Simulation summary

a-SiO2 (4.1 OH/nm²), reaction [C2H3O2]* + MoF6 → F* + [C2H3O2]MoF5 at a full inhibitor layer of acetic acid (bound by AcOH + OH* → C2H3O2* + H2O; 3.4 per nm²), less one molecule per cell,, 1.45 nm² cell
functional: HSE06-D3(BJ)//r²SCAN+rVV10
remark: not checked against measurements; from a constrained structure, not a true saddle; one patch of a glass that a learned potential made; the slab has a lower form
transition-state energy (relative to the separated reactants): 0.69 eV
activation barrier (from the adsorbed state): 0.94 eV